Hf$_2$NbSnS$_8$ in P2/m, #10 | DFT-LDA | density of states within about 0.4 eV of the Fermi level 0.273 states/eV per atom
Ti$_2$SiMoC$_4$ in P3m1, #156, -3% biaxial strain parallel to (0001) | r2SCAN meta-GGA | density of states within about 0.4 eV of the Fermi level 0.339 states/eV per atom | energy relative to the unstrained cell 24.68 meV/atom | mean in-plane stress, positive in tension -11.07 GPa
CoPdAu$_2$In in P3m1, #156, ε = +2% along [0001], all other strain components zero | HSE06 hybrid DFT | density of states within about 0.4 eV of the Fermi level 0.371 states/eV per atom | largest spin moment on one atom 2.148 μB | energy relative to the unstrained cell 4.192 meV/atom | uniaxial stress, positive in tension 3.184 GPa
GaAs in Cmcm | LAK | density of states within about 0.4 eV of the Fermi level 0.310 states/eV per atom